A Cl atom (bonded to Si; one of 5 alike) of intact adsorbed Si2Cl6 on Ir(111) slab with a p(2×2) array of O adatoms in threefold fcc positions (¼ monolayer) (θ = 0.98 nm⁻²) was studied in r2SCAN+rVV10 (remark: at best metastable, as a reacted form is lower), where its bond length Cl-Si equals 2.03 Å and its height above the adsorbate-free surface's top heavy atom equals 4.5 Å.